Computed values

Na$_2$CuNiF$_7$ in Imma by r2SCAN+U -> ΔH$_f$ -2.4 eV atom⁻¹
Sc2ZrRu in Imm2 by r2SCAN -> real relative permittivity (n² − k²) at 633 nm 2.5, imaginary part of the relative permittivity at 633 nm 20
ZrV(PO$_4$)$_2$ in C2/m by r2SCAN+U shifted to the HSE06 gap -> RI at 589 nm (along b) 1.79, RI (589 nm, ⊥ bc plane) 1.85, refractive index at 589 nm for light polarized along c 2.02
NH$_4$Ni(HCO$_2$)Cl$_2$ in C2/c by r2SCAN+U+rVV10 -> net magnetization 0.17 T
Ce$_5$C$_2$Cl$_9$ in P-1 by HSE06 -> computed VBM–CBM gap 2.4 eV
Sc2Zr3C4 in C2/m by r2SCAN (remark: metallic, and in good metals electrons carry most of the heat) -> Pugh's ductility index (B/G) 1.33, longitudinal sound velocity 7.78 km/s, shear-wave speed c$_s$ 4.77 km/s, mean sound velocity v$_m$ 5.26 km/s, Debye temperature θ$_D$ 641 K, lower limit of lattice thermal conductivity 1.6 W/(m·K)
KLaGeSe$_4$ in P2$_1$ by r2SCAN+rVV10 -> C$_{46}$ 0.0 GPa
CePuBr$_5$ in P2$_1$/m by HSE06 -> computed minimum direct band gap 0.61 eV